Simulation summary

Formula, Functional, W_sep [J/m^2], Shortest interatomic distance across the interface [Å], ΔΦ (CoGe2 relative to Cu) [eV]
CoGe2(111) grown on Cu(110), r2SCAN+rVV10, 2.84, 2.40, 0.434